one Mo atom adsorbed on two Nb monolayers grown pseudomorphically on Ta(110) / RPBE (remark: not checked against measurements; the added element's arrangement is assumed) / hopping diffusion barrier in the easiest direction 0.350 eV
single Rh atom adsorbed on a two-monolayer pseudomorphic Rh film on Ru(0001) / r2SCAN+rVV10 (remark: not checked against measurements; the program warned about an electronic state; functionals disagree on its spin; the slab's magnetism may be an artefact; the added element's arrangement is assumed) / hopping diffusion barrier in the easiest direction 0.183 eV
lone Ti ad-atom on Cu(110) / PBEsol (remark: the same calculation in r2SCAN+rVV10 missed its lab check on barriers; the adatom is metastable, as it's lower once it enters or rearranges the surface) / hopping diffusion barrier in the easiest direction 0.138 eV / hopping diffusion barrier in the second easiest direction 1.715 eV / barrier for exchange with a surface atom 0.107 eV
isolated Mo adatom on W(110) under 3% biaxial tensile strain / PBEsol (remark: not checked against measurements) / hopping diffusion barrier in the easiest direction 0.861 eV
a single Mo adatom on two layers of pseudomorphic Rh on Ir(111) / PBEsol (remark: not checked against measurements; the added element's arrangement is assumed) / hopping diffusion barrier in the easiest direction 0.520 eV
single Ir adatom on 4H-SiC(0001), with one H on each top Si atom / r2SCAN+rVV10 (remark: this method missed its lab check on barriers; the adatom is metastable, as it's lower once it enters or rearranges the surface; it may sink or react before it hops; it has partly or wholly broken a bond of the surface) / hopping diffusion barrier in the easiest direction 0.238 eV
Au/W2N(001) (single adatom, clean surface, tetragonal β-Mo2N structure type) / RPBE (remark: the same calculation in r2SCAN+rVV10 missed its lab check on barriers; the surface is metastable, as it has a lower form) / hopping diffusion barrier in the easiest direction 0.578 eV / hopping diffusion barrier in the second easiest direction 0.634 eV
lone Mo atom on otherwise adsorbate-free θ-TaN(0001) with Ta as the outermost layer / RPBE (remark: the same calculation in r2SCAN+rVV10 missed its lab check on barriers) / hopping diffusion barrier in the easiest direction 0.277 eV
single Mo adatom on monolayer MoS2 / HSE06//r2SCAN+rVV10 (remark: the same calculation in r2SCAN+rVV10 missed its lab check on barriers; functionals disagree on its spin) / hopping diffusion barrier in the easiest direction 0.126 eV
a single Cu adatom on Co(0001) with Sn in a quarter of its top layer / r2SCAN+rVV10 (remark: not checked against measurements; the added element's arrangement is assumed) / hopping diffusion barrier in the easiest direction 0.360 eV
lone P ad-atom on Mo(110) / PBEsol (remark: the same calculation in r2SCAN+rVV10 missed its lab check on barriers) / hopping diffusion barrier in the easiest direction 0.845 eV
lone Ru ad-atom on Pd(100) / r2SCAN+rVV10 (remark: this method missed its lab check on barriers; the slab's magnetism may be an artefact) / hopping diffusion barrier in the easiest direction 1.143 eV / barrier for exchange with a surface atom 0.735 eV
individual rhodium atom adsorbed on TiN(111) with a full oxygen adlayer continuing the nitrogen sublattice / rev-vdW-DF2 (remark: the same calculation in r2SCAN+rVV10 missed its lab check on barriers; an idealized termination) / hopping diffusion barrier in the easiest direction 0.367 eV
lone H ad-atom on Rh(111) / PBEsol (remark: the same calculation in r2SCAN+rVV10 missed its lab check on barriers) / hopping diffusion barrier in the easiest direction 0.121 eV
single H adatom on monolayer WSe2 / HSE06//r2SCAN+rVV10 (remark: the same calculation in r2SCAN+rVV10 missed its lab check on barriers) / hopping diffusion barrier in the easiest direction 1.385 eV
lone Co ad-atom on Os(0001) / PBEsol (remark: the same calculation in r2SCAN+rVV10 missed its lab check on barriers) / hopping diffusion barrier in the easiest direction 0.392 eV
single Cu adatom on clean GaN(10-10) / HSE06//r2SCAN+rVV10 (remark: the same calculation in r2SCAN+rVV10 missed its lab check on barriers) / hopping diffusion barrier in the easiest direction 0.753 eV / hopping diffusion barrier in the second easiest direction 1.102 eV